formula; symmetry; functional; remark; result
cubic MgNiTi₄O₈; F-43m, cubic; PET-OMat-S (machine-learned potential); -; "longitudinal speed of sound in a polycrystal 7.269 km/s; transverse speed of sound in a polycrystal 3.588 km/s; elastic Debye temperature 536.8 K"
orthorhombic ZrPtSi; Pnma, orthorhombic; SevenNet-l3i5 (machine-learned potential); -; bulk modulus 179 GPa
cubic Pt₃Si₇; Im-3m, cubic; LDA; -; formation energy -0.26 eV per atom
tetragonal Nd₂ZnTiO₆; P4/mmm, tetragonal; revTPSS; doubtful: the cells may be in different spin or electronic states, so their differences needn't come from the stated change; "density of states within about 0.2 eV of the Fermi level 0.474 states/eV per atom; spin polarisation near the Fermi level 91.75 %; largest spin moment on one atom 2.899 μB"